Within HSE06 on r2SCAN+rVV10 geometries, brookite TiO2 with 4 Al for Ti and 4 Sb for Ti in 8 formula units (lowest arrangement found, stress-free, space group Pca21) (remark: not checked against measurements; the brookite cell's phonons weren't tested) is found to have a calculated bandgap of 4.28 eV.
Ta(CH₃)₂(NH₂)Cl₂* decomposition to Ta(CH₃)(NH₂)Cl₂* and CH₃* over the N-terminated (101̄1) facet of epsilon-TaN was studied in rev-vdW-DF2 (remark: this method puts whole depositions too far uphill), where its reaction energy at infinite separation of the adsorbed species equals -1.02 eV.
the gas-phase dissociative ionization e⁻ + SiMe(OEt)3 → SiMe(OEt)2⁺ + OEt + 2 e⁻ was studied in r2SCAN-D4//ωB97X-D3(BJ) (remark: not checked against measurements; a structure keeps a stray imaginary mode), where its thermodynamic threshold (T = 0 K) equals 10.73 eV.
Within r2SCAN meta-GGA, polar orthorhombic (Pca21) HfO2 (clamped to the polar phase's (011) plane at +1% biaxial strain, in its own lowest orientation) (remark: not checked against measurements) is found to have a total energy difference with respect to the Pca2_1 ferroelectric film of 0.0 meV per formula unit.
Within HSE06 hybrid DFT, Mg on Al's site in YAl3N4 (space group Cm) (an ordered alloy, on the 2a site with 4 N neighbours at a mean 1.95 Å) (remark: a further charge may be stable; not checked against measurements) is found to have a maximum stable charge state of 1 e and a lowest stable charge state of -1 e.
polar orthorhombic ZrO₂ with Ge substituting for 6.25% of the cations (film constrained in plane to the (111) net of the polar phase, biaxially strained by -2%, own lowest-energy orientation, alloy modeled by one Zr₃₀Ge₂O₆₄ SQS) was studied in r2SCAN+rVV10, where its volume per cation equals 33.15 Å3 and its mean in-plane stress (tensile positive) equals -7.8 GPa.
CN on Al/Ni-terminated NiAl(110) in the presence of preadsorbed oxygen (10.7 × 10¹⁴ atoms/cm²) (periodic surface cell of 0.94 square nanometres) was studied in r2SCAN+rVV10//rev-vdW-DF2 (remark: the same calculation in rev-vdW-DF2 missed its lab check on clean surfaces; the surface itself rearranges), where its formation energy (gas-phase references: CH₄, NH₃, H₂) equals 2.57 eV and its change in adsorption energy relative to the clean surface (positive = weaker binding) equals 0.19 eV.
Within RPBE//r2SCAN+rVV10, the reaction Et2S2 → C2H5S* + C2H5S* (Et2S2 = diethyl disulfide) on bare Mo(110) surface (1.12 nm² periodic slab model) (remark: not checked against measurements) is found to have a reaction energy to the adsorbed products, relative to the separated reactants of -3.89 eV.